Relaxed structures from a DFT study of Ge on Se's site in MgZn7Se8 (F-43m)

They can include metastable forms and reference structures, such as a clean host or a free molecule. Learned potentials proposed many of the starting structures, and made any amorphous part.

A periodic cell (GeMg8Se63Zn56, charge +2), relaxed in r2SCAN:
128
Lattice="-11.4043 0 11.4043 0 11.4043 11.4043 -11.4043 11.4043 0" pbc="T T T"
Zn -2.829 2.766 0.081
Mg -5.7 5.676 0.054
Zn -11.268 8.644 2.726
Zn -0.025 2.824 2.841
Zn -2.865 5.69 2.874
Zn -5.717 8.547 2.861
Se -4.294 4.26 4.278
Se -7.138 7.121 4.276
Se -9.945 10.002 4.273
Se -12.842 12.811 4.276
Zn -8.533 2.84 5.695
Zn -2.867 2.842 5.692
Mg -11.297 5.718 5.662
Zn -5.711 5.697 5.701
Mg -0.045 5.68 5.705
Zn -2.859 8.536 5.719
Zn -8.543 8.56 5.703
Mg -17.065 11.395 5.672
Zn -11.436 11.372 5.687
Mg -5.678 11.38 5.728
Zn -8.673 14.188 5.727
Se -7.139 4.27 7.129
Se -4.293 7.122 7.133
Se -12.868 9.924 7.091
Se -9.928 7.176 7.174
Se -7.164 9.949 7.17
Se -10.037 12.772 7.154
Se -15.659 12.855 7.156
Se -12.888 15.626 7.166
Zn -5.72 2.842 8.537
Zn -2.869 5.697 8.544
Zn -11.448 8.524 8.538
Zn -14.243 11.408 8.498
Zn -11.329 2.841 8.622
Zn -8.54 5.715 8.552
Zn -5.71 8.554 8.558
Zn -0.035 8.566 8.571
Zn -8.592 11.355 8.569
Zn -2.842 11.391 8.577
Zn -11.445 14.239 8.561
Zn -5.722 14.166 8.601
Zn -8.663 17.11 8.57
Zn -17.446 8.899 8.87
Se -9.998 9.904 9.946
Se -15.664 15.633 9.933
Se -9.965 4.308 10.007
Se -12.909 7.081 9.951
Se -7.16 7.161 9.958
Se -15.651 9.981 9.987
Se -4.285 9.978 9.982
Se -18.54 12.824 9.98
Se -12.887 12.833 9.951
Se -7.178 12.781 9.997
Se -10.018 15.653 9.998
Se -12.849 18.521 9.978
Mg -11.377 0.01 11.377
Zn -8.573 2.85 11.392
Zn -11.462 5.697 11.403
Mg -5.68 5.707 11.385
Zn -14.257 8.505 11.438
Zn -8.579 8.538 11.392
Zn -2.839 8.572 11.39
Zn -17.109 11.407 11.403
Mg -11.42 11.386 11.407
Zn -5.722 11.377 11.415
Zn -8.578 14.237 11.419
Zn -14.251 14.278 11.371
Zn -11.436 17.103 11.407
Se -12.847 4.261 12.847
Se -10.042 7.138 12.812
Se -18.524 9.976 12.82
Se -7.165 9.956 12.836
Se -15.656 12.82 12.829
Se -9.934 18.511 12.774
Se -12.841 21.371 12.826
Se -15.66 7.15 12.887
Se -12.899 9.95 12.867
Se -9.976 12.844 12.87
Se -4.294 12.775 12.86
Se -21.337 12.864 12.865
Se -7.176 15.616 12.869
Se -18.593 15.698 12.863
Se -12.864 15.674 12.853
Se -15.642 18.572 12.854
Zn -17.419 13.954 13.95
Zn -8.68 5.705 14.233
Zn -5.688 8.573 14.217
Zn -19.956 11.399 14.248
Zn -8.545 17.099 14.248
Zn -14.135 17.263 14.219
Zn -11.447 8.562 14.262
Zn -14.266 11.376 14.308
Zn -8.569 11.405 14.258
Zn -5.71 14.234 14.261
Zn -11.412 14.252 14.255
Zn -14.24 22.783 14.255
Se -12.629 18.622 15.53
Se -9.92 15.612 15.623
Se -18.639 18.588 15.635
Se -15.63 21.31 15.631
Se -12.88 7.156 15.654
Se -15.661 9.924 15.662
Se -10.029 10 15.678
Se -7.161 12.83 15.651
Se -18.573 12.854 15.7
Se -12.874 12.864 15.695
Se -21.383 15.62 15.656
Se -15.428 16.195 16.186
Zn -17.692 16.775 16.81
Zn -14.183 19.89 16.953
Zn -8.671 8.571 17.124
Zn -11.445 11.419 17.116
Zn -14.168 14.243 17.255
Ge -15.008 17.88 18.028
Se -12.846 9.977 18.537
Se -9.995 12.841 18.518
Se -18.601 21.371 18.512
Se -15.643 12.863 18.585
Se -18.642 15.59 18.609
Se -12.746 15.695 18.602
Se -21.406 18.56 18.572
Zn -8.593 11.44 19.946
Zn -14.363 16.895 20.123
Se -12.852 12.87 21.344
Se -18.554 18.503 21.333
Se -21.331 21.337 21.333
Se -15.714 15.504 21.471
Zn -19.944 19.953 22.792

A periodic cell (GeMg8Se63Zn56, charge +2), relaxed in r2SCAN:
128
Lattice="-11.4043 0 11.4043 0 11.4043 11.4043 -11.4043 11.4043 0" pbc="T T T"
Mg -5.691 5.669 0.104
Zn -8.613 8.533 0.132
Zn -2.746 0.162 2.684
Zn -5.71 2.857 2.874
Zn -8.575 5.715 2.883
Zn -2.828 5.686 2.879
Zn -11.455 8.583 2.888
Zn -5.709 8.553 2.904
Zn -8.582 11.416 2.872
Se -4.279 4.278 4.284
Se -7.148 7.135 4.299
Se -10.004 9.986 4.29
Se -12.801 12.878 4.251
Mg -5.612 0.021 5.634
Zn -8.527 2.91 5.687
Zn -2.839 2.867 5.687
Zn -5.693 5.725 5.701
Mg -11.428 5.773 5.683
Zn -2.852 8.54 5.707
Zn -8.569 8.577 5.717
Zn -11.465 11.386 5.695
Mg -5.715 11.387 5.718
Zn -8.669 14.143 5.681
Mg -11.402 17.083 5.705
Se -7.124 4.302 7.132
Se -4.276 7.136 7.137
Se -12.929 9.956 7.092
Se -9.958 7.171 7.163
Se -7.18 9.952 7.179
Se -10.065 12.782 7.152
Se -15.648 12.876 7.157
Se -12.866 15.644 7.167
Zn -11.374 2.865 8.55
Zn -5.672 2.903 8.523
Zn -2.844 5.715 8.545
Zn -0.019 8.536 8.522
Zn -11.425 8.584 8.489
Zn -14.246 11.44 8.531
Zn -8.545 5.735 8.551
Zn -5.702 8.57 8.551
Zn -8.588 11.398 8.558
Zn -2.84 11.4 8.571
Zn -11.455 14.24 8.579
Zn -5.737 14.171 8.573
Zn -8.66 17.048 8.581
Zn -8.789 0.303 8.835
Zn -13.902 5.389 8.908
Zn -17.428 8.816 9.176
Se -7.159 7.177 9.943
Se -9.995 9.941 9.933
Se -15.635 15.659 9.945
Se -9.955 4.287 9.978
Se -12.797 7.17 10.025
Se -4.274 9.988 9.979
Se -18.461 12.85 10.006
Se -7.176 12.819 10.005
Se -12.899 12.853 9.985
Se -10.047 15.657 10.034
Se -12.818 18.535 9.972
Se -15.62 10.012 10.093
Mg -11.368 0.003 11.369
Zn -14.238 2.88 11.381
Zn -11.336 5.717 11.447
Mg -5.685 5.727 11.383
Zn -8.563 8.573 11.365
Zn -2.831 8.575 11.382
Mg -11.411 11.405 11.421
Zn -5.694 11.428 11.383
Zn -19.939 14.283 11.422
Zn -14.276 14.275 11.429
Zn -8.586 14.255 11.438
Zn -11.46 17.103 11.447
Zn -14.236 8.526 11.528
Zn -17.098 11.429 11.53
Se -12.816 4.298 12.813
Se -7.169 10.03 12.777
Se -21.333 12.871 12.843
Se -4.291 12.914 12.762
Se -15.629 18.584 12.832
Se -12.822 21.371 12.811
Se -9.924 7.145 12.863
Se -15.651 7.15 12.921
Se -12.833 9.943 12.914
Se -18.546 9.97 12.871
Se -15.666 12.85 12.898
Se -9.981 12.871 12.894
Se -18.504 15.635 12.854
Se -7.199 15.634 12.907
Se -12.884 15.692 12.885
Se -10.046 18.521 12.892
Zn -5.654 8.677 14.107
Zn -11.376 2.881 14.23
Zn -19.913 17.055 14.208
Zn -11.379 8.538 14.292
Zn -14.242 11.396 14.296
Zn -8.556 11.432 14.254
Zn -17.11 14.257 14.319
Zn -11.428 14.276 14.278
Zn -14.298 17.148 14.294
Se -15.618 21.569 15.387
Se -21.318 15.665 15.637
Se -18.394 18.576 15.606
Se -12.848 7.153 15.666
Se -15.644 9.944 15.67
Se -9.941 9.977 15.71
Se -18.581 12.845 15.666
Se -12.832 12.836 15.717
Se -7.171 12.86 15.677
Se -9.979 15.667 15.674
Se -12.943 18.627 15.682
Se -15.726 15.709 15.765
Zn -14.424 20.129 16.949
Zn -19.978 19.836 17.01
Zn -11.422 11.374 17.107
Zn -14.307 14.226 17.12
Zn -17.3 16.841 17.299
Ge -16.448 19.021 17.753
Se -18.1 20.867 18.367
Se -12.832 9.973 18.539
Se -9.964 12.841 18.501
Se -12.849 15.643 18.533
Se -15.658 12.841 18.589
Se -18.714 15.504 18.63
Se -21.335 18.552 18.559
Se -12.841 12.883 21.335
Se -15.707 15.659 21.333
Se -21.299 21.305 21.323
Se -18.67 18.458 21.487

A periodic cell (GeMg4Se31Zn28, charge +2), relaxed in r2SCAN with forces of up to 0.15 eV/Å left:
64
Lattice="0 11.4043 0 -11.4043 0 0 0 0 11.4043" pbc="T T T"
Zn -8.613 2.83 0.026
Zn -0.035 5.694 0.034
Zn -2.904 8.574 0.049
Zn -5.751 0 0.059
Zn -2.897 2.74 0.092
Mg -5.766 5.715 0.054
Se -1.453 4.229 1.398
Se -9.967 7.107 1.398
Se -7.145 9.928 1.443
Se -1.494 9.997 1.416
Se -9.99 1.438 1.458
Se -4.323 1.377 1.523
Se -7.233 4.247 1.474
Se -4.28 7.165 1.456
Zn -11.333 8.658 2.716
Zn -5.808 2.835 2.832
Zn -2.809 5.735 2.764
Zn -8.576 11.391 2.827
Zn -0.036 2.818 2.851
Zn -8.602 5.683 2.893
Zn -5.722 8.519 2.898
Zn -2.887 11.322 2.927
Se -1.311 7.176 4.011
Se -7.186 1.431 4.248
Se -9.994 4.206 4.249
Se -1.473 1.422 4.286
Se -4.278 4.36 4.266
Se -4.22 9.816 4.317
Se -9.982 9.99 4.27
Se -7.125 7.074 4.357
Mg 0.001 5.772 5.615
Zn -2.696 8.36 5.627
Zn -8.654 2.763 5.669
Zn -2.939 2.809 5.661
Zn -8.609 8.522 5.691
Mg -5.684 11.369 5.666
Zn -0.074 11.359 5.674
Zn -5.943 5.45 5.763
Ge -3.727 6.374 6.624
Se -10.108 1.424 7.115
Se -4.291 1.462 7.149
Se -1.713 4.489 7.055
Se -1.467 9.921 7.095
Se -7.251 9.999 7.121
Se -7.29 4.133 7.193
Se -9.991 7.161 7.156
Zn -8.646 5.69 8.524
Zn -0.035 8.553 8.529
Zn -2.888 11.376 8.473
Zn -8.668 0.025 8.562
Zn -5.804 2.741 8.562
Zn -11.399 2.808 8.638
Zn -6.093 8.921 8.873
Zn -2.811 5.396 9.036
Se -1.547 1.467 9.892
Se -7.198 7.112 9.911
Se -9.99 9.912 9.945
Se -7.208 1.375 10.017
Se -10.036 4.289 9.983
Se -1.499 7.141 9.992
Se -4.294 10.01 9.982
Se -4.411 4.079 10.086
Mg -0.037 0.03 11.353
Zn -8.58 8.526 11.4

A periodic cell (GeMg8Se63Zn56, charge +2), relaxed in r2SCAN:
128
Lattice="-11.4043 0 11.4043 0 11.4043 11.4043 -11.4043 11.4043 0" pbc="T T T"
Zn -2.875 2.792 0.138
Mg -5.732 5.712 0.096
Zn -11.246 8.66 2.686
Zn -5.705 2.841 2.884
Zn -8.557 5.704 2.865
Zn -2.857 5.7 2.903
Zn -5.723 8.579 2.875
Zn -14.233 11.359 2.887
Zn -11.398 14.227 2.873
Se -9.931 10.009 4.249
Se -4.275 4.261 4.298
Se -7.13 7.128 4.278
Se -12.825 12.804 4.292
Mg -11.387 5.791 5.632
Zn -8.507 2.886 5.683
Zn -5.687 5.72 5.697
Zn -8.542 8.568 5.686
Zn -2.871 8.56 5.709
Zn -11.432 11.338 5.698
Mg -17.041 11.389 5.68
Mg -5.727 11.402 5.704
Zn -8.668 14.139 5.68
Zn -14.239 14.245 5.712
Mg -11.421 17.095 5.713
Se -7.111 4.286 7.127
Se -4.275 7.135 7.135
Se -12.862 9.874 7.093
Se -10.03 12.741 7.149
Se -9.935 7.161 7.153
Se -7.167 9.944 7.166
Se -15.643 12.857 7.161
Se -12.86 15.633 7.174
Zn -8.562 0.054 8.548
Zn -5.681 2.869 8.542
Zn -8.511 5.735 8.527
Zn -2.835 5.716 8.542
Zn -11.372 8.564 8.53
Zn -5.698 8.564 8.55
Zn -14.233 11.387 8.489
Zn -2.871 11.39 8.526
Zn -0.012 8.573 8.572
Zn -8.571 11.359 8.576
Zn -11.417 14.225 8.553
Zn -5.757 14.152 8.58
Zn -8.65 17.077 8.574
Zn -11.122 2.635 8.836
Zn -17.443 8.926 8.908
Zn -13.957 5.362 9.191
Se -7.153 7.174 9.946
Se -12.869 12.814 9.93
Se -15.632 15.652 9.931
Se -9.965 4.354 10.011
Se -9.953 9.909 9.981
Se -15.646 10.012 10.024
Se -4.277 9.995 9.973
Se -7.149 12.762 10.03
Se -18.529 12.862 9.978
Se -9.996 15.632 10.005
Se -12.823 18.541 9.978
Se -12.78 7.185 10.104
Mg -11.398 0.034 11.375
Mg -5.677 5.716 11.378
Zn -8.536 8.536 11.43
Zn -19.932 8.575 11.38
Zn -2.834 8.581 11.381
Mg -11.402 11.399 11.417
Zn -5.709 11.354 11.449
Zn -17.1 11.481 11.446
Zn -14.245 14.247 11.357
Zn -8.558 14.226 11.433
Zn -19.938 14.283 11.424
Zn -11.386 17.118 11.379
Zn -14.284 8.575 11.524
Zn -11.377 5.722 11.554
Se -18.513 9.995 12.809
Se -21.341 12.881 12.844
Se -12.787 15.644 12.767
Se -9.899 18.521 12.755
Se -15.637 18.592 12.826
Se -12.845 21.392 12.814
Se -12.839 4.262 12.877
Se -15.661 7.159 12.917
Se -9.954 7.152 12.909
Se -7.12 9.928 12.887
Se -12.87 9.98 12.909
Se -9.94 12.834 12.89
Se -4.295 12.767 12.896
Se -15.668 12.89 12.862
Se -7.181 15.618 12.9
Se -18.576 15.711 12.856
Zn -14.134 17.168 14.093
Zn -19.929 11.436 14.231
Zn -17.158 14.308 14.215
Zn -11.385 14.265 14.242
Zn -11.421 8.574 14.296
Zn -14.275 11.434 14.288
Zn -8.539 11.386 14.277
Zn -19.956 17.105 14.32
Zn -17.073 19.917 14.296
Se -12.648 18.598 15.388
Se -18.546 12.896 15.639
Se -15.63 15.837 15.598
Se -12.869 7.169 15.671
Se -15.657 9.962 15.659
Se -9.984 9.989 15.715
Se -7.15 12.837 15.672
Se -12.836 12.876 15.703
Se -21.365 15.629 15.665
Se -9.954 15.641 15.668
Se -15.592 21.273 15.68
Se -18.516 18.494 15.769
Zn -14.099 19.785 16.946
Zn -14.389 14.237 17.001
Zn -8.599 8.52 17.119
Zn -11.449 11.4 17.11
Zn -17.404 16.928 17.323
Ge -15.212 17.752 17.732
Se -13.359 16.121 18.359
Se -12.84 9.981 18.539
Se -9.987 12.865 18.5
Se -18.59 21.386 18.531
Se -15.662 12.877 18.556
Se -18.72 15.495 18.642
Se -21.378 18.561 18.588
Se -12.91 12.912 21.33
Se -18.557 18.508 21.332
Se -21.331 21.375 21.333
Se -15.744 15.54 21.482

A periodic cell (GeMg4Se31Zn28, charge +4), relaxed in r2SCAN:
64
Lattice="0 11.4043 0 -11.4043 0 0 0 0 11.4043" pbc="T T T"
Zn -8.586 2.816 0.005
Zn -2.891 2.804 0.011
Mg -5.732 5.668 0.046
Zn -8.593 8.512 0.006
Zn -5.931 0.142 0.176
Zn -11.255 5.465 0.179
Zn -2.871 8.527 0.207
Se -4.304 1.401 1.412
Se -7.197 4.205 1.449
Se -1.485 4.234 1.432
Se -9.999 7.099 1.407
Se -7.169 9.919 1.433
Se -9.966 1.438 1.457
Se -4.284 7.117 1.488
Se -1.45 9.951 1.476
Zn -5.751 2.812 2.828
Zn -0.018 2.814 2.84
Zn -8.591 5.65 2.826
Zn -2.893 5.67 2.841
Zn -5.733 8.508 2.838
Zn 0 8.514 2.814
Zn -8.591 11.385 2.84
Zn -2.889 11.399 2.815
Se -7.196 1.431 4.219
Se -9.969 4.204 4.219
Se -7.174 7.118 4.249
Se -1.44 7.096 4.204
Se -4.305 9.957 4.205
Se -1.482 1.409 4.259
Se -4.284 4.231 4.252
Se -9.996 9.922 4.261
Zn -2.483 8.915 5.224
Zn -6.077 5.327 5.361
Zn -11.261 0.147 5.504
Mg -5.721 0.032 5.679
Zn -8.6 2.799 5.667
Zn -2.888 2.818 5.699
Mg -11.368 5.679 5.68
Zn -8.583 8.516 5.699
Se -10.006 1.394 7.122
Se -4.281 1.47 7.14
Se -7.185 4.217 7.141
Se -1.447 4.211 7.105
Se -9.93 7.12 7.137
Se -7.188 9.957 7.104
Se -1.504 9.9 7.233
Ge -3.175 8.234 8.272
Zn -5.741 2.807 8.533
Zn -0.008 2.813 8.52
Zn -8.592 5.665 8.534
Zn -8.59 11.39 8.522
Zn -2.889 0.185 8.568
Zn -11.218 8.518 8.558
Zn -2.52 5.21 8.921
Zn -6.178 8.88 8.911
Se -7.168 1.403 9.945
Se -9.996 4.235 9.944
Se -1.488 7.189 9.931
Se -4.215 9.921 9.943
Se -1.453 1.476 9.958
Se -4.324 4.185 9.975
Se -7.209 7.079 9.973
Se -9.928 9.946 9.957
Mg 0 11.4 11.402

A periodic cell (GeMg8Se63Zn56, charge +4), relaxed in r2SCAN:
128
Lattice="-11.4043 0 11.4043 0 11.4043 11.4043 -11.4043 11.4043 0" pbc="T T T"
Mg -5.689 5.711 0.067
Zn -5.712 2.873 2.869
Zn -8.535 5.698 2.868
Zn -2.829 5.715 2.919
Zn -5.692 8.576 2.918
Se -4.274 4.283 4.284
Se -7.121 7.131 4.284
Se -9.955 9.952 4.27
Se -12.857 12.851 4.267
Zn -13.868 8.942 5.213
Zn -11.164 11.646 5.471
Mg -5.69 0.065 5.708
Zn -8.534 2.874 5.69
Zn -2.831 2.919 5.714
Mg -11.338 5.713 5.712
Zn -5.69 5.718 5.715
Zn -8.487 8.575 5.715
Zn -2.842 8.561 5.732
Zn -8.56 14.246 5.695
Se -7.12 4.284 7.13
Se -4.269 7.134 7.134
Se -15.66 12.927 7.15
Se -9.88 7.148 7.152
Se -12.882 9.927 7.226
Se -7.137 9.956 7.178
Se -9.963 12.843 7.165
Se -12.852 15.67 7.177
Ge -14.554 8.266 8.266
Zn -5.692 14.201 8.532
Zn -8.607 17.12 8.533
Zn -5.692 2.92 8.573
Zn -8.485 5.715 8.575
Zn -2.844 5.736 8.56
Zn -11.166 8.562 8.559
Zn -5.67 8.561 8.561
Zn -0.014 8.573 8.571
Zn -8.498 11.413 8.56
Zn -2.832 11.39 8.572
Zn -14.252 11.648 8.568
Zn -11.396 14.312 8.561
Zn -13.864 5.214 8.946
Zn -17.586 8.939 8.935
Se -12.883 7.227 9.93
Se -15.589 9.938 9.942
Se -9.957 4.267 9.952
Se -7.134 7.174 9.959
Se -9.899 9.983 9.986
Se -4.267 9.991 9.99
Se -7.118 12.849 9.99
Se -18.54 12.851 9.952
Se -12.82 12.908 9.99
Se -15.631 15.67 9.956
Se -9.959 15.692 9.989
Se -12.817 18.541 9.989
Zn -8.497 8.559 11.413
Zn -2.831 8.574 11.387
Mg -22.801 11.407 11.405
Mg -11.372 11.431 11.433
Zn -5.7 11.404 11.399
Zn -2.852 14.2 11.434
Zn -19.954 14.259 11.424
Zn -14.247 14.313 11.414
Zn -8.546 14.267 11.417
Mg -17.1 17.107 11.409
Zn -11.406 17.112 11.4
Zn -8.603 19.958 11.434
Zn -11.169 5.474 11.64
Zn -17.333 11.642 11.641
Zn -14.249 8.569 11.652
Se -9.964 7.162 12.843
Se -7.118 9.992 12.847
Se -15.644 12.845 12.846
Se -4.3 12.842 12.837
Se -12.817 15.693 12.849
Se -9.965 18.512 12.837
Se -15.635 18.579 12.844
Se -12.856 4.267 12.851
Se -15.656 7.15 12.93
Se -18.539 9.954 12.854
Se -12.818 9.988 12.913
Se -21.346 12.865 12.865
Se -9.927 12.883 12.881
Se -18.56 15.65 12.869
Se -7.158 15.653 12.872
Se -12.856 21.357 12.87
Zn -8.564 5.692 14.243
Zn -5.693 8.535 14.198
Zn -2.854 11.44 14.193
Zn -17.114 14.248 14.248
Zn -14.275 17.12 14.199
Zn -11.368 19.958 14.196
Zn -11.393 8.559 14.312
Zn -19.954 11.427 14.26
Zn -14.249 11.418 14.313
Zn -8.544 11.423 14.262
Zn -22.788 14.259 14.257
Zn -11.391 14.268 14.262
Se -9.935 15.653 15.649
Se -12.81 18.522 15.617
Se -15.693 21.399 15.613
Se -12.848 7.174 15.673
Se -15.63 9.956 15.671
Se -9.958 9.992 15.69
Se -18.557 12.868 15.655
Se -12.817 12.852 15.692
Se -7.156 12.874 15.65
Se -21.342 15.649 15.652
Se -15.647 15.669 15.669
Se -18.547 18.564 15.663
Zn -17.453 16.764 16.762
Zn -8.606 8.535 17.113
Mg -17.101 11.406 17.111
Zn -11.407 11.404 17.109
Zn -14.276 14.204 17.116
Mg -22.801 17.107 17.111
Se -12.817 9.99 18.541
Se -9.967 12.842 18.507
Se -12.813 15.62 18.521
Se -18.592 21.399 18.516
Se -15.633 12.846 18.578
Se -18.544 15.667 18.567
Se -21.364 18.58 18.576
Zn -8.609 11.438 19.951
Zn -11.372 14.2 19.953
Se -12.855 12.872 21.355
Se -15.692 15.616 21.399
Se -18.588 18.52 21.398
Se -21.336 21.355 21.352

A periodic cell (GeMg8Se63Zn56, charge +1, atomic moments summing to 0.6 μB), relaxed in r2SCAN:
128
Lattice="-11.4043 0 11.4043 0 11.4043 11.4043 -11.4043 11.4043 0" pbc="T T T"
Mg -5.705 5.711 0.023
Zn -8.565 8.548 0.018
Zn -0.013 2.829 2.836
Zn -14.243 11.395 2.848
Zn -8.563 11.387 2.843
Zn -5.704 2.852 2.861
Zn -8.546 5.693 2.864
Zn -2.84 5.685 2.872
Zn -5.703 8.546 2.869
Zn -11.409 8.553 2.864
Se -4.273 4.263 4.285
Se -7.124 7.116 4.286
Se -9.976 9.965 4.282
Se -12.836 12.82 4.276
Mg -5.691 0.008 5.697
Zn -8.545 2.852 5.704
Mg -11.383 5.724 5.694
Zn -5.695 5.696 5.712
Zn -2.856 8.537 5.706
Zn -8.542 8.551 5.706
Zn -11.372 11.432 5.687
Mg -5.716 11.384 5.694
Zn -8.584 14.222 5.679
Zn -14.25 14.254 5.711
Mg -11.405 17.085 5.701
Zn -14.168 8.67 5.766
Se -7.123 4.264 7.135
Se -4.275 7.117 7.136
Se -9.98 12.829 7.145
Se -9.926 7.147 7.169
Se -7.161 9.937 7.171
Se -12.766 10.045 7.172
Se -15.644 12.857 7.168
Se -12.863 15.64 7.169
Zn -11.349 8.569 8.534
Zn -5.74 14.205 8.51
Zn -8.572 17.087 8.541
Zn -11.416 19.938 8.549
Zn -8.533 5.689 8.566
Zn -5.701 8.542 8.555
Zn -19.953 11.387 8.571
Zn -8.551 11.4 8.555
Zn -2.853 11.376 8.556
Zn -14.233 11.454 8.576
Zn -17.098 14.255 8.558
Zn -11.403 14.264 8.566
Zn -14.256 17.1 8.558
Zn -17.142 8.668 8.687
Zn -13.875 5.338 8.915
Se -9.984 4.26 9.97
Se -12.807 7.161 9.998
Se -7.154 7.15 9.955
Se -9.934 9.943 9.963
Se -15.647 10.015 10.025
Se -4.279 9.963 9.984
Se -18.529 12.816 9.974
Se -7.134 12.823 9.991
Se -12.853 12.886 9.98
Se -15.647 15.642 9.951
Se -9.983 15.686 9.997
Se -12.835 18.523 9.984
Zn -11.376 5.683 11.432
Zn -8.542 8.542 11.408
Zn -17.122 11.425 11.437
Mg -11.4 11.402 11.415
Zn -5.708 11.388 11.4
Zn -19.969 14.233 11.4
Zn -2.856 14.207 11.43
Zn -14.262 14.275 11.428
Zn -8.562 14.258 11.413
Mg -17.107 17.092 11.412
Zn -11.418 17.11 11.421
Zn -14.261 19.945 11.406
Mg -11.408 22.786 11.396
Zn -14.276 8.554 11.463
Se -12.841 4.262 12.819
Se -9.982 7.126 12.829
Se -18.53 9.96 12.833
Se -7.134 9.974 12.836
Se -15.677 12.827 12.842
Se -4.289 12.807 12.843
Se -18.578 15.626 12.85
Se -9.981 18.522 12.849
Se -15.646 7.143 12.886
Se -12.857 9.94 12.875
Se -21.359 12.84 12.853
Se -9.949 12.865 12.874
Se -7.158 15.641 12.867
Se -12.842 15.694 12.861
Se -15.652 18.555 12.867
Se -12.866 21.333 12.865
Zn -8.581 5.67 14.231
Zn -5.723 8.531 14.236
Zn -17.13 14.235 14.245
Zn -11.409 8.54 14.266
Zn -14.259 11.396 14.264
Zn -8.557 11.408 14.258
Zn -11.41 14.261 14.26
Zn -14.277 17.117 14.284
Se -18.578 12.84 15.64
Se -21.369 15.624 15.633
Se -18.572 18.511 15.646
Se -15.659 21.327 15.648
Se -12.86 7.148 15.656
Se -15.645 9.934 15.653
Se -9.982 9.973 15.678
Se -12.832 12.823 15.684
Se -7.161 12.858 15.651
Se -9.946 15.641 15.657
Se -15.714 15.657 15.673
Se -12.884 18.582 15.685
Zn -8.583 8.521 17.081
Zn -11.419 11.384 17.102
Zn -14.313 14.212 17.074
Zn -17.179 17.044 17.119
Ge -15.967 18.782 18.226
Se -12.833 9.961 18.534
Se -9.958 12.794 18.52
Se -18.587 15.624 18.529
Se -12.846 15.604 18.518
Se -18.555 21.315 18.536
Se -15.654 12.831 18.566
Se -21.356 18.55 18.563
Zn -11.366 14.201 19.953
Se -12.867 12.851 21.342
Se -18.565 18.55 21.346
Se -21.347 21.324 21.343
Se -15.687 15.613 21.351

A periodic cell (GeMg4Se31Zn28, charge +3, atomic moments summing to 0.5 μB), relaxed in r2SCAN:
64
Lattice="0 11.4043 0 -11.4043 0 0 0 0 11.4043" pbc="T T T"
Zn -5.734 0.035 0.049
Zn -8.585 2.869 0.021
Mg -5.729 5.749 0.041
Zn -8.576 8.585 0.006
Zn -2.887 2.809 0.071
Zn -11.395 5.737 0.069
Zn -2.885 8.607 0.059
Se -1.421 4.251 1.398
Se -9.945 7.152 1.418
Se -7.149 9.996 1.438
Se -1.475 10.014 1.443
Se -4.297 1.426 1.5
Se -9.965 1.474 1.452
Se -7.212 4.295 1.465
Se -4.267 7.206 1.452
Zn -5.895 2.758 2.722
Zn -2.777 5.781 2.7
Zn -11.3 8.695 2.734
Zn -8.58 0.028 2.846
Zn -5.726 8.579 2.839
Zn -0.017 2.827 2.851
Zn -8.604 5.719 2.885
Zn -2.867 11.375 2.902
Se -1.288 7.174 4.035
Se -9.972 4.222 4.243
Se -1.458 1.437 4.291
Se -7.173 1.46 4.269
Se -4.212 4.443 4.29
Se -7.169 7.175 4.293
Se -4.245 9.884 4.272
Se -9.984 10.033 4.289
Zn -2.654 8.53 5.464
Zn -6.118 5.457 5.559
Mg -11.353 5.771 5.642
Zn -8.628 2.813 5.686
Zn -2.946 2.766 5.656
Zn -8.617 8.586 5.719
Mg -5.683 11.394 5.688
Zn -0.087 11.365 5.704
Ge -3.637 6.147 6.257
Se -1.791 4.572 7.016
Se -10.055 1.416 7.108
Se -1.486 9.896 7.111
Se -7.208 10.003 7.137
Se -4.277 1.467 7.161
Se -7.233 4.188 7.198
Se -9.963 7.184 7.167
Zn -8.602 5.736 8.538
Zn -11.381 8.585 8.546
Zn -2.883 11.382 8.485
Zn -8.603 0.037 8.563
Zn -5.741 2.784 8.571
Zn -11.21 2.664 8.786
Zn -6.068 8.93 8.896
Zn -2.594 5.414 9.141
Se -1.541 1.481 9.901
Se -7.194 7.15 9.946
Se -9.966 9.97 9.947
Se -7.168 1.429 10.007
Se -4.347 4.172 10.042
Se -10 4.332 9.991
Se -4.278 10.034 9.999
Se -1.401 7.212 10.055
Mg -0.028 0.049 11.377
